Relaxed structures from a DFT study of Si on Al's site at the Al core of the 90° Shockley partial in AlAs (F-43m)

They can include metastable forms and reference structures, such as a clean host or a free molecule. Learned potentials proposed many of the starting structures, and made any amorphous part.

The defect in the dipole's cell (Al287As288Si, charge +1), relaxed in r2SCAN:
576
Lattice="19.6482 -19.728 0.0167 22.0094 19.728 -0.0284 0 0 16.0645" pbc="T T T"
Al 22.72 -16.014 0.023
As 15.678 -13.555 0.012
As 22.629 -13.557 0.008
Al 18.004 -12.731 0.013
As 10.99 -10.263 0.025
As 17.977 -10.268 0.008
Al 20.3 -9.448 0.007
As 20.342 -6.986 0.006
As 27.229 -7.004 0.001
Al 22.662 -6.162 0.002
Al 29.539 -6.22 0.022
Al 8.609 -6.124 0.018
As 29.605 -3.751 0.018
As 36.277 -3.8 -0.007
As 8.515 -3.659 0.018
As 22.795 -3.698 -0.001
Al 3.814 -2.865 0.016
Al 18.216 -2.869 -0.001
Al 1.111 0.42 0.007
As 35.472 2.833 0.011
As 7.621 2.886 0
As 21.197 2.875 -0.007
Al 23.525 3.715 -0.008
Al 37.796 3.711 -0.013
Al 16.685 3.755 -0.006
As 30.651 6.119 0.04
As 16.751 6.196 0.005
As 23.636 6.174 -0.001
Al 19.05 7.001 -0.001
Al 25.965 6.99 0.005
Al 32.988 6.975 0.006
As 12.154 9.418 -0.012
As 19.067 9.452 0.005
As 26 9.455 0.001
Al 14.457 10.213 0.027
Al 21.367 10.283 -0.004
Al 28.327 10.281 0.013
As 21.325 12.744 -0.008
As 28.299 12.749 -0.003
Al 16.72 13.479 -0.003
Al 23.632 13.568 -0.01
As 23.514 16.029 -0.024
Al 18.883 16.828 -0.022
As 3.464 -0.413 0.06
Al 7.93 0.424 0.05
Al 30.634 3.637 0.1
As 14.43 12.659 0.074
Al 31.921 -3.022 0.231
Al 13.98 0.607 0.239
As 32.477 -0.612 0.746
Al 11.648 0.609 1.329
As 34.779 -0.619 1.751
Al 12.192 -6.058 1.95
As 12.256 -3.571 1.852
As 28.851 -0.474 1.942
Al 24.374 0.428 1.933
As 10.966 2.928 1.912
As 16.975 -16.843 2.014
Al 19.287 -16.012 2.02
As 19.173 -13.556 2.016
As 26.063 -13.523 1.994
Al 14.477 -12.758 2.021
Al 21.482 -12.732 2.017
As 14.475 -10.276 2.015
As 21.451 -10.275 2.011
As 28.337 -10.279 1.996
Al 23.759 -9.452 2.01
Al 30.653 -9.527 2.009
Al 9.827 -9.395 2.035
Al 16.813 -9.446 2.018
As 30.643 -7.093 2.015
As 16.858 -6.977 2.02
As 23.791 -6.995 2.008
As 9.84 -6.899 2.024
Al 19.196 -6.159 2.014
Al 26.099 -6.187 2.005
As 5.029 -3.672 2.031
As 19.334 -3.697 2.018
As 26.198 -3.724 2
Al 35.15 -3.051 2.018
Al 21.674 -2.862 2.004
Al 28.503 -2.935 2.016
Al 14.705 -2.816 1.981
As 22.023 -0.411 1.985
Al 17.546 0.41 2.029
Al 39.326 0.434 1.967
As 4.218 2.871 2.004
As 17.766 2.87 2.002
As 24.695 2.878 1.991
Al 34.196 3.589 2.022
Al 20.07 3.705 2.005
Al 27.06 3.683 2.002
Al 6.475 3.762 1.984
Al 13.235 3.794 1.966
As 34.148 6.086 2.005
As 13.295 6.228 2.003
As 20.178 6.164 2.008
As 27.141 6.153 2.009
Al 8.713 7.011 1.958
Al 15.605 6.986 2.013
Al 22.486 7 2.008
As 15.612 9.429 2.031
As 22.521 9.462 2.007
As 29.515 9.452 2.022
Al 17.908 10.251 2.015
Al 24.838 10.289 2.008
As 17.868 12.705 2.016
As 24.809 12.755 2.002
Al 20.158 13.547 2.002
Al 27.129 13.59 2.008
As 20.039 16.007 1.987
Al 22.326 16.85 1.985
As 22.001 19.306 1.981
Al 32.934 -6.312 2.123
Al 7.353 -2.799 2.067
As 15.269 -0.42 2.057
Al 4.639 0.429 2.061
Al 29.485 6.965 2.051
As 7.016 -0.348 2.177
As 31.764 2.785 2.155
As 32.892 -3.875 2.267
Al 31.08 0.413 2.479
As 11.785 -0.387 3.65
Al 11.199 -2.758 3.923
As 38.122 -0.423 3.919
Al 27.702 0.417 3.898
Al 35.741 0.418 3.887
Al 9.863 3.782 3.945
As 20.438 -16.851 4.026
Al 22.736 -16.02 4.032
As 15.677 -13.564 4.023
As 22.628 -13.566 4.024
Al 18.004 -12.738 4.023
Al 24.925 -12.74 4.019
As 10.99 -10.269 4.036
As 17.981 -10.276 4.02
As 24.885 -10.291 4.017
Al 20.303 -9.454 4.02
Al 27.188 -9.495 4.007
Al 13.315 -9.397 4.014
As 27.186 -7.056 4.014
As 20.345 -6.994 4.017
As 13.337 -6.906 3.991
Al 29.501 -6.342 4.022
Al 22.662 -6.167 4.015
Al 15.699 -6.121 4.024
Al 8.682 -6.007 4.037
As 29.492 -3.922 4.008
As 36.285 -3.774 4.048
As 15.803 -3.654 4.032
As 22.79 -3.706 4.01
As 8.712 -3.488 4.044
Al 3.791 -2.875 4.029
Al 18.188 -2.852 4.021
Al 25.106 -2.88 4.005
As 3.448 -0.421 4.024
As 25.401 -0.423 3.976
Al 1.125 0.424 4.002
Al 14.085 0.393 4.027
Al 20.921 0.421 4.025
As 28.213 2.841 4.033
As 14.323 2.864 3.958
As 21.21 2.875 4.009
As 35.451 2.86 4.009
As 7.561 3.007 4.004
Al 16.623 3.687 4.003
Al 23.538 3.711 4.002
Al 37.794 3.703 3.988
As 16.722 6.145 4.018
As 9.858 6.226 3.956
As 23.649 6.176 4.01
Al 12.156 7.014 4.006
Al 19.026 6.971 4.014
Al 25.977 7.002 4.014
Al 32.989 6.966 4.019
As 12.15 9.45 4.016
As 19.054 9.428 4.018
As 26.022 9.475 4.013
Al 14.465 10.205 4.046
Al 21.355 10.268 4.015
Al 28.353 10.321 4.022
As 21.315 12.729 4.01
As 28.36 12.809 4.01
Al 16.723 13.496 4.033
Al 23.62 13.557 4.007
As 23.497 16.016 3.995
Al 18.882 16.85 3.986
As 18.578 -0.41 4.076
As 30.647 6.113 4.083
As 14.449 12.641 4.09
Al 30.62 3.63 4.151
Al 31.703 -3.047 4.269
Al 8.039 0.609 4.285
As 31.188 -0.627 4.804
Al 10.369 0.603 5.366
As 28.876 -0.621 5.779
As 34.807 -0.482 5.925
Al 39.304 0.423 5.939
As 10.981 2.934 5.928
As 16.955 -16.852 6.026
Al 19.274 -16.023 6.032
As 19.164 -13.564 6.034
As 26.064 -13.526 6.041
Al 14.511 -12.719 6.031
Al 21.477 -12.742 6.032
As 21.444 -10.284 6.03
As 28.339 -10.277 6.015
As 14.491 -10.248 6.018
Al 23.752 -9.465 6.027
Al 30.649 -9.505 6.041
Al 9.828 -9.399 6.044
Al 16.826 -9.437 6.026
As 16.869 -6.976 6.019
As 23.776 -7.011 6.027
As 9.84 -6.903 6.042
Al 19.205 -6.159 6.023
Al 26.085 -6.217 6.024
Al 12.19 -6.06 6.02
As 26.159 -3.765 6.022
As 5.009 -3.7 6.027
As 19.342 -3.701 6.018
As 12.25 -3.57 6.016
Al 28.467 -3.042 6.005
Al 21.68 -2.866 6.019
Al 35.126 -2.947 6.037
Al 7.321 -2.81 6.038
As 22.036 -0.418 6.027
Al 24.354 0.44 6.004
As 4.213 2.877 6.028
As 17.745 2.865 6.016
As 24.679 2.889 6.019
Al 13.27 3.727 5.974
Al 20.061 3.694 6.013
Al 27.031 3.707 6.019
Al 6.483 3.757 6.03
As 13.292 6.178 5.998
As 20.172 6.156 6.021
As 27.132 6.17 6.029
As 34.195 6.165 6.026
Al 8.716 7.008 5.974
Al 15.596 6.97 6.028
Al 22.484 6.989 6.018
As 22.518 9.452 6.021
As 29.51 9.468 6.038
Al 17.909 10.236 6.027
Al 24.835 10.277 6.02
As 17.878 12.687 6.028
As 24.801 12.74 6.013
Al 20.159 13.552 6.016
Al 27.12 13.57 6.011
As 20.04 16.016 5.999
Al 22.328 16.857 6.001
As 22.012 19.317 5.98
As 30.642 -7.067 6.052
Al 32.943 -6.303 6.11
Al 14.666 -2.794 6.058
As 6.75 -0.41 6.143
Al 4.478 0.419 6.07
Al 17.377 0.419 6.067
Al 34.273 3.7 6.052
Al 29.473 6.988 6.066
As 15.61 9.417 6.051
As 32.909 -3.862 6.197
As 14.988 -0.348 6.175
As 31.942 2.835 6.174
Al 32.594 0.456 6.488
As 10.232 -0.41 7.666
Al 10.847 -2.791 7.934
Al 27.942 0.421 7.915
Al 35.96 0.399 7.887
Al 9.89 3.779 7.937
As 20.429 -16.853 8.044
Al 22.723 -16.017 8.04
As 15.677 -13.555 8.042
As 22.631 -13.56 8.043
Al 18.003 -12.73 8.042
Al 24.925 -12.716 8.041
As 17.977 -10.268 8.039
As 24.901 -10.265 8.038
Al 27.208 -9.46 8.023
Al 13.325 -9.425 8.031
Al 20.3 -9.447 8.037
As 13.368 -6.951 8.006
As 20.341 -6.986 8.036
As 27.229 -7.005 8.034
Al 22.662 -6.162 8.034
Al 15.72 -6.148 8.03
As 36.277 -3.799 8.025
As 15.855 -3.691 8.022
As 22.795 -3.698 8.031
Al 3.818 -2.861 8.044
Al 18.215 -2.869 8.03
Al 25.117 -2.865 8.023
As 18.573 -0.425 8.027
As 25.561 -0.418 7.952
As 38.263 -0.435 7.974
Al 20.896 0.424 8.014
As 35.471 2.833 8.042
As 7.636 2.883 8.01
As 21.195 2.875 8.026
As 28.243 2.862 8.005
As 14.407 3.014 8.008
Al 23.525 3.715 8.025
Al 37.795 3.712 8.018
Al 16.692 3.758 8.027
As 9.856 6.216 7.976
As 16.755 6.199 8.037
As 23.636 6.174 8.031
Al 12.165 6.985 8.006
Al 19.052 7.002 8.032
Al 25.965 6.991 8.038
Al 32.988 6.975 8.037
As 12.156 9.422 8.02
As 19.069 9.454 8.038
As 26.001 9.456 8.034
Al 21.369 10.284 8.029
Al 28.327 10.282 8.046
As 21.326 12.745 8.026
As 28.301 12.75 8.029
Al 16.72 13.48 8.03
Al 23.633 13.57 8.022
As 23.517 16.031 8.011
Al 18.883 16.828 8.01
As 10.989 -10.263 8.055
Al 29.539 -6.221 8.054
Al 8.611 -6.122 8.055
As 29.605 -3.752 8.05
As 8.521 -3.658 8.061
As 3.454 -0.412 8.119
Al 1.105 0.421 8.054
Al 7.967 0.424 8.086
Al 30.634 3.637 8.132
As 30.651 6.12 8.072
Al 14.459 10.215 8.059
As 14.43 12.661 8.106
Al 31.921 -3.022 8.263
Al 13.987 0.616 8.273
As 32.477 -0.613 8.777
Al 11.658 0.613 9.363
As 34.778 -0.619 9.783
As 12.266 -3.578 9.887
As 10.973 2.935 9.934
As 16.972 -16.842 10.046
Al 19.283 -16.009 10.05
As 19.169 -13.554 10.048
As 26.073 -13.554 10.04
Al 21.478 -12.73 10.045
As 14.475 -10.276 10.046
As 21.45 -10.273 10.043
As 28.335 -10.281 10.028
Al 23.758 -9.451 10.043
Al 30.652 -9.53 10.04
Al 16.813 -9.446 10.048
As 30.642 -7.095 10.048
As 23.79 -6.994 10.04
Al 19.196 -6.159 10.045
Al 26.099 -6.187 10.038
Al 12.197 -6.064 9.985
As 19.334 -3.697 10.049
As 26.198 -3.724 10.032
Al 21.674 -2.861 10.035
Al 28.503 -2.935 10.049
Al 14.712 -2.823 10.014
As 28.851 -0.475 9.974
As 22.023 -0.41 10.017
Al 24.374 0.429 9.965
Al 39.313 0.434 10.001
As 4.214 2.88 10.038
As 17.766 2.868 10.038
As 24.695 2.879 10.023
Al 6.483 3.725 9.988
Al 20.07 3.705 10.04
Al 27.06 3.683 10.035
Al 13.242 3.799 9.992
As 34.148 6.086 10.036
As 13.296 6.231 10.033
As 20.179 6.164 10.041
As 27.141 6.153 10.042
Al 8.713 7.01 9.98
Al 15.607 6.987 10.045
Al 22.488 7.002 10.041
As 22.525 9.466 10.04
Al 17.909 10.251 10.047
Al 24.842 10.295 10.04
As 17.868 12.705 10.049
As 24.817 12.764 10.034
Al 20.157 13.546 10.035
Al 27.139 13.603 10.038
As 20.038 16.006 10.02
Al 22.324 16.849 10.016
As 21.983 19.304 10.016
Al 14.476 -12.758 10.052
Al 9.829 -9.401 10.068
As 16.858 -6.977 10.051
As 9.845 -6.906 10.056
As 5.045 -3.649 10.063
Al 35.149 -3.052 10.05
Al 7.383 -2.801 10.12
As 15.256 -0.424 10.1
Al 4.628 0.447 10.114
Al 17.537 0.408 10.068
Al 34.195 3.589 10.054
Al 29.486 6.965 10.083
As 15.612 9.43 10.064
As 29.515 9.452 10.055
Al 32.933 -6.313 10.156
As 31.764 2.784 10.187
As 32.89 -3.875 10.299
As 7.059 -0.313 10.283
Al 31.08 0.413 10.51
As 11.75 -0.385 11.684
Al 27.703 0.416 11.93
Al 35.734 0.418 11.92
Al 24.923 -12.744 12.047
As 24.886 -10.295 12.048
Al 27.188 -9.497 12.039
Al 13.317 -9.402 12.047
As 27.185 -7.058 12.046
As 20.344 -6.993 12.049
As 13.341 -6.911 12.025
Al 22.661 -6.164 12.046
As 29.492 -3.923 12.04
As 22.789 -3.705 12.041
Al 25.106 -2.879 12.036
Al 11.213 -2.771 11.956
As 25.403 -0.423 12.007
As 38.113 -0.424 11.952
Al 1.105 0.429 12.03
As 14.319 2.863 11.989
As 21.21 2.875 12.043
As 35.449 2.86 12.042
Al 16.623 3.686 12.037
Al 23.539 3.712 12.035
Al 37.791 3.704 12.02
Al 9.89 3.794 11.956
As 9.847 6.228 11.988
As 23.65 6.177 12.043
Al 12.155 7.007 12.037
Al 19.025 6.971 12.047
Al 25.978 7.004 12.046
As 12.146 9.443 12.048
As 26.023 9.478 12.045
Al 21.356 10.269 12.047
As 21.317 12.73 12.042
As 28.361 12.813 12.042
Al 23.622 13.559 12.038
As 23.499 16.018 12.026
Al 18.878 16.849 12.018
As 20.434 -16.847 12.057
Al 22.726 -16.005 12.06
As 15.675 -13.564 12.055
As 22.622 -13.557 12.055
Al 18.001 -12.736 12.055
As 10.992 -10.273 12.069
As 17.979 -10.275 12.052
Al 20.301 -9.453 12.051
Al 29.501 -6.343 12.055
Al 15.702 -6.125 12.058
Al 8.688 -6.026 12.071
As 36.283 -3.777 12.081
As 15.808 -3.659 12.065
As 8.734 -3.503 12.079
Al 3.792 -2.872 12.059
Al 18.192 -2.854 12.054
As 3.426 -0.421 12.051
As 18.579 -0.412 12.109
Al 14.068 0.397 12.067
Al 20.922 0.422 12.057
As 28.213 2.841 12.065
As 7.579 2.967 12.055
As 16.72 6.144 12.051
As 30.647 6.112 12.115
Al 32.99 6.963 12.052
As 19.054 9.428 12.05
Al 14.462 10.201 12.078
Al 28.353 10.321 12.055
As 14.446 12.637 12.123
Al 16.72 13.493 12.065
Al 30.621 3.629 12.183
Al 31.702 -3.047 12.302
Si 8.043 0.638 12.318
As 31.188 -0.627 12.836
Al 10.364 0.604 13.396
As 28.877 -0.621 13.811
As 28.337 -10.279 14.048
As 12.256 -3.574 14.049
Al 28.467 -3.042 14.037
Al 7.342 -2.813 14.047
As 34.806 -0.483 13.96
Al 24.357 0.44 14.035
Al 39.296 0.422 13.971
As 10.949 2.928 13.957
As 17.743 2.864 14.049
Al 13.262 3.709 14.006
Al 20.061 3.694 14.046
As 13.28 6.162 14.033
Al 8.715 7.007 14.014
As 24.808 12.749 14.045
Al 20.157 13.55 14.047
Al 27.128 13.581 14.046
As 20.037 16.014 14.029
Al 22.325 16.856 14.032
As 22.002 19.316 14.009
As 16.953 -16.851 14.058
Al 19.271 -16.02 14.065
As 19.161 -13.563 14.066
As 26.066 -13.536 14.063
Al 14.511 -12.72 14.065
Al 21.472 -12.738 14.067
As 14.492 -10.25 14.052
As 21.442 -10.282 14.062
Al 23.75 -9.461 14.054
Al 30.648 -9.507 14.075
Al 9.83 -9.405 14.077
Al 16.827 -9.439 14.06
As 30.641 -7.069 14.084
As 16.871 -6.977 14.053
As 23.775 -7.008 14.057
As 9.845 -6.911 14.076
Al 32.942 -6.304 14.142
Al 19.206 -6.16 14.056
Al 26.084 -6.217 14.056
Al 12.194 -6.065 14.053
As 26.158 -3.764 14.054
As 5.02 -3.679 14.06
As 19.344 -3.703 14.051
Al 21.681 -2.866 14.052
Al 35.125 -2.948 14.07
Al 14.674 -2.798 14.092
As 6.77 -0.36 14.074
As 22.04 -0.419 14.058
Al 4.457 0.445 14.072
Al 17.378 0.418 14.099
As 4.202 2.893 14.057
As 24.68 2.889 14.051
Al 6.474 3.748 14.095
Al 27.032 3.707 14.05
Al 34.273 3.699 14.085
As 20.173 6.157 14.053
As 27.132 6.171 14.061
As 34.195 6.164 14.059
Al 15.588 6.961 14.061
Al 22.485 6.991 14.05
Al 29.474 6.987 14.098
As 15.605 9.409 14.083
As 22.521 9.455 14.053
As 29.511 9.467 14.069
Al 17.905 10.232 14.059
Al 24.839 10.283 14.052
As 17.875 12.684 14.06
As 32.908 -3.863 14.23
As 14.986 -0.35 14.204
As 31.942 2.835 14.207
Al 32.593 0.455 14.522
As 10.195 -0.41 15.675
Al 27.942 0.421 15.947
Al 35.96 0.399 15.921
As 13.369 -6.952 16.041
Al 10.84 -2.797 15.957
As 25.561 -0.418 15.984
As 38.264 -0.435 16.009
Al 20.9 0.423 16.044
As 28.243 2.862 16.037
As 14.397 3.008 16.043
Al 9.875 3.774 15.989
As 9.853 6.212 16.014
Al 12.162 6.98 16.043
As 20.428 -16.854 16.074
Al 24.921 -12.707 16.064
As 24.899 -10.258 16.062
Al 27.208 -9.459 16.057
Al 13.325 -9.426 16.065
Al 15.721 -6.148 16.063
As 15.855 -3.691 16.058
Al 25.117 -2.865 16.055
As 18.58 -0.426 16.054
